First-principles data

harmonic transition-state theory on r2SCAN+rVV10//rev-vdW-DF2 gives the reaction Ti(N(CH3)2)3(Cp)* + H* → Ti(N(CH3)2)3* + CpH* on Si/Ti-terminated C54-TiSi2(131) (axes a < b < c) (remark: the same calculation in rev-vdW-DF2 missed its lab check on barriers; an adsorbate's ring lies on the surface, and has nearly left its metal; only an estimate, as no saddle converged) a log10 of the forward rate coefficient in s⁻¹ per surface site at 200 °C, for unit coverages of the reactants of 8.3, a log10 of the forward rate coefficient in s⁻¹ per surface site at 300 °C, for unit coverages of the reactants of 8.9 and a log10 of the forward rate coefficient in s⁻¹ per surface site at 400 °C, for unit coverages of the reactants of 9.4.
RPBE//rev-vdW-DF2 gives the splitting of H₂* into 2 H* on Si-terminated CoSi₂(111) with Cl precoverage of 9.9 per nm² (slab cell with a surface area of 1.12 nm²) (remark: the surface itself rearranges; the layer rearranges into a lower form than its reference; the layer has a lower arrangement that the search missed; the barrier may be too high, as the path starts above the reactants' lowest state; counts from the reactant's rearranged layer; the top may be too high, as its layer is in a higher form than the reactant's; may include a further rebuilding of the surface; DFT didn't follow the whole path) an E_a from the adsorbed reactant of 2.06 eV.
HSE06 on r2SCAN geometries predicts that heavily doped GaAs (F-43m) with 3.12% substitution of As by Sn ([Sn] = 6.9×10²⁰ cm⁻³) (without spin-orbit coupling, periodic arrangement of neutral dopant atoms, undoped bulk r2SCAN cell dimensions) (remark: not checked against measurements) has a penetration of the Fermi level into the valence band of 0.195 eV and a distance of the Fermi level below the bottom of the conduction band of 1.318 eV.
HSE06 on r2SCAN+rVV10 geometries gives the 180° domain wall on (010) in polar orthorhombic (Pca21) Zr0.75Hf0.25O2 (with the tetragonal pattern reversed and the polar layers in register, which is locally Pbca, cations ordered with one Hf in each 12-atom cell) (remark: not checked against measurements) a σ_DW of -8 mJ/m².
HSE06 hybrid DFT predicts that an O dangling bond (backed by one Ge) with added H near the interface of GeO2 on Ge(001) (at a depth of 5.0 Å in amorphous GeO₂ from interface 2) (remark: one site in one model; a lower structure may be missing; not checked against measurements) has an E_b(H) at constant q = 0 (vs. free H atom, E_b > 0 means bound) of 5.40 eV, a binding energy E_b with respect to a free H atom (E_F at the Ge VBM, E_b > 0 if bound) of 5.30 eV, a H binding energy with respect to the isolated atom, Fermi energy at the centre of the Ge band gap (positive if binding is favourable) of 4.97 eV and a H binding energy with respect to the isolated atom, Fermi energy at the conduction-band edge of Ge (positive if binding is favourable) of 4.64 eV.
binary-encounter-Bethe (BEB) theory on G0W0 levels//ωB97X-D3(BJ) predicts that gaseous Ge(allyl)Cl3 (name: (allyl)trichlorogermane) (remark: not checked against measurements) has a Maxwellian-averaged ionization rate coefficient at an electron temperature of 2 eV of 3.8e-16 m³/s, a Maxwellian-averaged ionization rate coefficient at an electron temperature of 3 eV of 3.6e-15 m³/s, a Maxwellian-averaged ionization rate coefficient at an electron temperature of 5 eV of 2.6e-14 m³/s and a Maxwellian-averaged ionization rate coefficient at an electron temperature of 10 eV of 1.4e-13 m³/s.
ωB97M-V//r2SCAN+rVV10 predicts that the reaction N2H4(g) + CH3* → N2H3* + CH4(g) (exchange with a surface group; the molecule's H atom bonds to the surface group's C atom, and the rest of the molecule stays on the surface) at a surface Ga atom on otherwise clean GaN(101̄0) surface (H adsorbed on a neighbouring N atom, 1.32 nm² slab cell) (remark: not checked against measurements) has a barrier height referenced to the adsorbed state of 2.16 eV, an apparent barrier referenced to separated reactants of 0.04 eV and a ΔE‡_rev (adsorbed products) of 0.92 eV.
r2SCAN meta-GGA gives Sn diffusion along the (11-22)[1-100] symmetric tilt grain boundary in hcp Ru (remark: this method missed its lab check) an energy difference between substitutional Sn and the most stable state of Sn there of 0.00 eV and a relative energy of the substitutional Sn–vacancy pair on Ru sites, referenced to the most stable Sn state there of 1.80 eV.
HSE06 (relaxed in HSE06) gives a-In-Al-O (In:Al = 2:1) containing an H_i defect (remark: a learned potential made the glass; not checked against measurements; the RPA puts such levels lower in energy) a σ[ε(+1/-1)] over sites (q = -1: hydride only) of 0.16 eV.
r2SCAN meta-GGA predicts that a freestanding (111) thin film (t = 1.96 nm) of Al₂Sc intermetallic (Fd3̄m) (atomic layers: 17, termination: Al on Sc (both surfaces), as-cut outer layer spacing: 1.64 Å, temperature: 300 K, current direction: [101̄], projection: atomic spheres) has a fraction of the ballistic conductance carried by layer 7 from the top (Al) of 0.8 %, a fraction of the ballistic conductance carried by layer 8 from the top (Sc) of 10.0 %, a fraction of the ballistic conductance carried by layer 9 from the top (Al) of 2.5 %, a fraction of the ballistic conductance carried by layer 10 from the top (Sc) of 10.0 %, a fraction of the ballistic conductance carried by layer 11 from the top (Al) of 0.8 % and a fraction of the ballistic conductance carried by layer 12 from the top (Sc) of 9.5 %.
DD-PBE0 on HSE06 geometries gives the boron-boron pair (B_Mg–B_Mg) in rock-salt MgO (charge -1, spin 1/2, about C2v symmetry, nucleus: O with 1 B at 1.50 Å and 5 Mg at 2.10 to 2.24 Å, 1.5 Å from the atom with the most spin, mean of 2 alike) an isotropic hyperfine parameter a for ¹⁷O of -3.28 MHz, a uniaxial hyperfine constant b of the oxygen-17 nucleus (A∥ = a + 2b) of -6.24 MHz, an eQV_zz/h at the ¹⁷O nucleus of -3.88 MHz and an atomic spin population (Voronoi partitioning) of 0.033 electrons.
harmonic transition-state theory on rev-vdW-DF2 predicts that MoOF₄(ads) → MoOF₃(ads) + F(ads) on Mo(110) at an O precoverage of 10.7 nm⁻² (slab cell with a surface area of 1.12 nm²) (remark: this method missed its lab check on clean surfaces' barriers; the layer has a lower arrangement that the search missed; the layer rearranges into a higher form than its reference, and a lower one may exist) has a log10(reaction probability per collision from the gas) at 300 °C, site blocking by the layer ignored of 0.0.
r2SCAN+rVV10 predicts that uncharged 180° DW, NbOI₂-type monolayer TiOCl₂ (started between two chains, two walls per 2 cells) (remark: not checked against measurements; the wall may be at a saddle, and functionals differ widely) has a σ_DW (negative if stripe domains are more stable) of -0.42 meV/Å and a maximum polar displacement between domain walls normalized to the single-domain value of 1.
B3LYP-D4/C-PCM with 12 explicit outer waters predicts that the aqueous species Ce(HO₂)(O₂)(H₂O)₅⁺ (roughly capped square antiprismatic, singlet, ligand bound by 3 O and 1 OH, protonated at coordinated O; ligand, in any protonation state: peroxide) has a Ce–O(ligand) distance (mean) of 2.236 angstrom, a mean bond length from Ce to the ligand's OH of 2.551 Å, a mean cerium–oxygen distance for inner-sphere water ligands of 2.543 angstrom, a number of hydrogen bonds accepted from the solute by outer-shell water molecules of 11 and a number of HOH···solute hydrogen bonds from the outer waters of 7.
ωB97X-D3(BJ) predicts that the transition state of the gas-phase protolysis Ni(CH2CHCH2)Cp + HN(CH3)2 → Ni(N(CH3)2)Cp + CH3CHCH2 (via the spin-triplet route) has an abs(ν_imag) of 1354 1/cm, a Hirshfeld partial charge summed over the first reactant's atoms of 0.04 e and a fragment spin population of reactant 1 of 1.86.
harmonic transition-state theory on r2SCAN+rVV10//rev-vdW-DF2 gives the reaction AlH(CH3)2* → AlH(CH3)* + CH3* on Al/Ni-terminated NiAl(110) precovered with 2.4 dmap per nm² (1.64 nm² cell, dmap: 1-dimethylamino-2-propoxide) (remark: the same calculation in rev-vdW-DF2 missed its lab check on clean surfaces' barriers; the layer rearranges into a higher form than its reference, and a lower one may exist; an adsorbed state may be short-lived; the layer has a lower arrangement that the search missed) a log10(k_1/s⁻¹), forward step, T = 200 °C of 4.0, a log10(k_1/s⁻¹), forward step, T = 300 °C of 5.5 and a log10(k_1/s⁻¹), forward step, T = 400 °C of 6.6.
r2SCAN ΔSCF gives the O atom (of those within 4 Å) whose 1s level changes most at an O vacancy (charge +2) in low-density amorphous structure of InGaZnO₄ at 5.24 grams per cubic centimetre (remark: not checked against measurements; a learned potential made the glass; some sites aren't minima in HSE06; most sites include a lasting rearrangement of the glass) a 1σ of the O 1s CLS (N = 35 sites) of 0.54 eV.
r2SCAN meta-GGA predicts that an H atom (of a hydroxyl; nearest O at 1.005 and 1.71 Å; its O has Ga at 1.92 Å (which has 4 O), Zn at 2.05 Å (4 O), Zn at 2.16 Å (4 O)) at an O vacancy holding two H (charge +2; as one H on metal and a hydroxyl; the missing O was bonded to 4 Zn; nearest metals Zn at 1.8 Å, Zn at 2.1 Å, Zn at 2.7 Å, Zn at 2.9 Å and Ga at 3.5 Å) in amorphous oxide with a metal composition of In:Ga:Zn = 1:3:6 (remark: such values missed their lab check, which had only other elements; a learned potential made the glass) has a ²H C_Q of 0.183 MHz and an EFG asymmetry parameter η of 0.01.
all-electron r2SCAN ΔSCF on r2SCAN+rVV10 geometries predicts that a C atom (bonded to 2 H and 2 C; the higher in binding energy of 2 such) of gaseous butanethiol (BuSH) (in the isolated-molecule limit) has a C 1s CLS relative to C coordinated to 4 H in an isolated CH₄ molecule of -0.16 eV.
optB88-vdW on rev-vdW-DF2 geometries predicts that an ordered monolayer of the sulfonic acid C6H6O3S (R-SO3H → RSO3* + H*, R = phenyl, H* on a surface anion) on pristine (110) surface of rutile SnO₂ (Γ = 2.33 molecules nm⁻², 1/cell) (remark: not checked against measurements; sensitive to the slab's thickness) has a monolayer formation energy per molecule from the uncoated substrate and the vapor (negative values favorable) of -3.44 eV.
optB88-vdW//rev-vdW-DF2 gives the reaction SiH* → H* + Si* on Si-terminated Mo3Si(110) precovered with 5.9 O per nm² (slab cell with a surface area of 1.35 nm²) (remark: not checked against measurements) a ΔE_rxn (species adsorbed separately) of 0.16 eV.
RPBE on rescaled rev-vdW-DF2 geometries predicts that Mg in place of one Si atom in the top plane of the Si/Ti-terminated Ti5Si3(0001) surface (Mg relaxes off the site) (remark: the same calculation in rev-vdW-DF2 missed its lab check on pure metals; not fully relaxed) has a ΔE_sub (Mg from Mg(s), Si to Si(s)) of 1.90 eV.
r2SCAN+rVV10 gives the etch step SF6(g) → 2 F (each on 1 In) + SF4 (near the surface, with no covalent bond to it) (SF6 breaking its S-F bond) on bare InP(110) (1.47 nm² cell) (remark: not checked against measurements; its electronic state is in doubt) a reaction energy referenced to the separated reactants of -0.83 eV.
HSE06 on r2SCAN geometries gives an O atom (neighbours Ga at 1.84 Å (which has 3 O), In at 2.09 Å (5 O), Zn at 2.16 Å (4 O), In at 2.39 Å (7 O); 2.54 Å from the defect) at an O vacancy holding one H (charge -1; as H on metal; the missing O was bonded to 1 In, 1 Ga and 1 Zn; nearest metals Ga at 1.7 Å, In at 2.2 Å, Zn at 2.4 Å, Zn at 3.1 Å and Zn at 3.2 Å) in amorphous oxide with a metal composition of In:Ga:Zn = 1:1:2 (remark: such values missed their lab check; a learned potential made the glass; it may ionize in a larger cell; metals trap two of the electrons, and in HSE06 such forms are almost never as stable as charge +1; the sign means little, as η is near 1) an electric quadrupole coupling constant C_Q of the O-17 nucleus of -3.56 MHz and an EFG asymmetry parameter η of 0.82.
RPBE//rev-vdW-DF2 predicts that the reaction AlH2(dmap)* → AlH(dmap)* + H* on Al/Cu-terminated η2-CuAl(001) (axes b < c < a) (dmap: 1-dimethylamino-2-propoxide) (remark: this method puts whole depositions too far uphill) has a ΔE_rxn (species adsorbed separately) of 0.24 eV.
PBEsol ΔSCF on r2SCAN+rVV10 geometries gives a C atom (bonded to 3 H and N; one of 5 alike) of intact adsorbed ZrCp(NMe2)3 on clean (1̄11)-oriented monoclinic HfO₂ surface (surface coverage 0.76 nm⁻²) (remark: not checked against measurements) a shift in C 1s binding energy from that of C bonded to 3 H and N in tris(dimethylamido)cyclopentadienylzirconium vapour of -0.43 eV.
DD-PBE0 on HSE06 geometries gives an interstitial iridium atom (Irᵢ) in 4H-SiC (P6₃mc) (4H polytype, charge +2, spin 1/2, about Cs symmetry, nucleus: Si with 4 C at 1.85 to 1.94 Å, 2.68 Å from the atom with the most spin) (remark: this charge is never the stable one; sensitive to the k-mesh) an atomic spin population (Voronoi partitioning) of 0.007 electrons.
DD-RSH-CAM predicts that a substitutional tellurium impurity at the sulfur site (Te_S) in ordered GeSe₀.₂₅S₀.₇₅ (P1̄) (ordered alloy, Wyckoff position 2i, coordinated by 3 Ge at an average distance of 2.43 Å) has an only stable charge state q of 0.00 e.
r2SCAN meta-GGA gives a Zn atom (bonded to 5 O; 3.90 Å from the defect) at an O vacancy with one H 3.3 Å away (charge -1; as H on metal; the missing O was bonded to 3 In and 1 Zn; the metals nearest to the vacant site are In at 1.7 Å, In at 2.1 Å, In at 2.5 Å, In at 2.7 Å and Zn at 3.7 Å) in amorphous oxide with a metal composition of In:Ga:Zn = 3:1:2 (remark: not checked against measurements; a learned potential made the glass; it may ionize in a larger cell; metals trap two of the electrons, and in HSE06 such forms are almost never as stable as charge +1; without the cell's charged background, about 0.2 eV higher per unit of positive charge; with the core hole its sign may differ) an initial-state Zn 1s core-level binding energy shift relative to the Zn average in the defect-free film of -0.61 eV and a defect-induced initial-state shift in the Zn 1s binding energy of the same atom of 0.09 eV.
PBE0-D3(BJ) on r2SCAN+rVV10 geometries predicts that one triplet O2 molecule in amorphous Al2O3 (at one cell's bottleneck, in a ring of 5 Al and 5 O atoms, centred 1.92 Å from the nearest atom of the undisturbed glass, closest contact O to Al 2.14 Å) (remark: not checked against measurements; a learned potential made the glass; the search can miss sites where the gas takes an electron or reacts; for the intact gas, which may also react with the glass; the gas is partly an ion, which semilocal DFT favours; some of the gas's spin passes to the glass; a lower path may be missing) has an overall permeation barrier along the optimal minimum-energy path (MEP) through the glass, referenced to the isolated gas species of 4.33 eV and a migration barrier from the lowest-energy site to the highest saddle point on the most favorable path through the glass of 3.61 eV.
transition-state theory on RPBE//r2SCAN+rVV10 predicts that the etch step CH3F(g) → CH3 (on 3 Ni) + F (on 3 Ni) (CH3F breaking its C-F bond) on clean Ni(111) (0.83 nm² slab cell) (remark: not checked against measurements) has a log10 of the rate in s⁻¹ at which a free site reacts over the barrier with the gas at 1 Torr, 25 °C of -21.3, a log10 of the rate in s⁻¹ at which a free site reacts over the barrier with the gas at 1 Torr, 250 °C of -10.5 and a log10 of the rate in s⁻¹ at which a free site reacts over the barrier with the gas at 1 Torr, 600 °C of -4.4.
r2SCAN meta-GGA gives He at a vacancy trap on the Ti sublattice of titanium silicide (TiSi) (Pnma) (He neighbors: 7 Si + 6 Ti, incl. vacancy formation energy, μ(He) from He(g), μ(Ti) from elemental Ti) (remark: not checked against measurements) an energy of solution ΔE_sol (ZPE not included) of 4.47 eV and a zero-point-corrected energy of solution ΔE_sol of 4.57 eV.